First-principles data

1. hexagonal gallium mononitride, In incorporated on the Ga sublattice next to a H interstitial, charge -1, Cs symmetry, atom: the defect's H, with 2 Ga and 1 In as neighbours: DFT-r2SCAN maximum eigenvalue of the atom's 3×3 on-site Hessian block (all other atoms frozen) 8.23 eV/Å², intermediate principal value of the onsite force-constant tensor Φii (all other atoms clamped) 6.72 eV/Å², on-site force constant along the softest direction (all other atoms fixed) 5.10 eV/Å², harmonic ZPE(H) − ZPE(D) 72 meV
2. α-aluminum(III) oxide, C incorporated on the Al sublattice next to a native O interstitial, charge -3, C1 symmetry, atom: the defect's C, with 2 O and 1 Al as neighbours: DFT-r2SCAN maximum eigenvalue of the atom's 3×3 on-site Hessian block (all other atoms frozen) 82.1 eV/Å², intermediate principal value of the onsite force-constant tensor Φii (all other atoms clamped) 70.8 eV/Å², on-site force constant along the softest direction (all other atoms fixed) 13.6 eV/Å²
3. 4H-SiC [P63mc], interstitial C next to interstitial C, 4H polytype, charge 0, Cs symmetry, atom: the other of the defect's two C, with 2 C and 2 Si as neighbours: DFT-r2SCAN maximum eigenvalue of the atom's 3×3 on-site Hessian block (all other atoms frozen) 63.6 eV/Å², intermediate principal value of the onsite force-constant tensor Φii (all other atoms clamped) 53.8 eV/Å², on-site force constant along the softest direction (all other atoms fixed) 10.6 eV/Å²
4. sinoite (disilicon dinitride oxide), F incorporated on the O sublattice, charge +1, Cs symmetry, atom: the defect's F, with 2 Si as neighbours: DFT-r2SCAN maximum eigenvalue of the atom's 3×3 on-site Hessian block (all other atoms frozen) 14.9 eV/Å², intermediate principal value of the onsite force-constant tensor Φii (all other atoms clamped) 5.18 eV/Å², on-site force constant along the softest direction (all other atoms fixed) 3.80 eV/Å²